Computed values

compound; symmetry; system; functional; substitution energy E_sub [eV]
yttrium rhodium silicide Y₃RhSi₃; P1̄, #2; germanium atom occupying a silicon lattice site (Ge_Si) (next to 1 Rh, 1 Si and 7 Y), 1-in-12 replacement; PBEsol; -0.10